Simulation summary

| Formula | Space group | System | Theory | Result |
|---|---|---|---|---|
| Pd | No. 225 | Y_Pd, 1 in 27 | r²SCAN | unit-cell parameter a 3.935 Å; avg. dopant–NN distance (12 neighbors) 2.804 Å; relative change in volume per atom 2.225 % |
| C3N2Ti8 | No. 12 | - | r²SCAN | unit-cell parameter a 10.48 Å; unit-cell parameter b 6.057 Å; c-axis length 5.248 Å |
| Nb6TaTi | No. 38 | - | r²SCAN | unit-cell parameter a 4.612 Å; unit-cell parameter b 6.628 Å; c-axis length 9.370 Å |
| CoMoRuTi3 | No. 99 | Fe_Mo, 1 in 4 | r²SCAN | unit-cell parameter a 3.050 Å; c-axis length 9.101 Å; avg. dopant–NN distance (8 neighbors) 2.620 Å; relative change in volume per atom -1.750 % |